DFT results

Q: What does r2SCAN give for BiSc2NaO6 (space group R3)?
A: The calculated band gap is 2.41 eV.